crystal  symmetry  theory  volume [Å3/atom]
La₃Ag₂NiGa₂Sn  Imm2, #44  r2SCAN  23.3